At the PBEsol level, brittle cleavage along a (0001) sheet of Fe solutes occupying Co lattice sites in Co (space group P63/mmc) (4.78 Fe atoms/nm² (1 per 4 primitive surface cells), charge-neutral supercell, cleaved between atomic layers 1.98 Å apart) (remark: this method missed its lab check) shows a change in relaxed ideal work of fracture per Fe atom (energy at the new surface minus that in the bulk, negative if embrittling) of -0.04 eV and a change in relaxed work of separation ΔW_sep/W_sep,0 relative to the pure crystal of -0.7 %.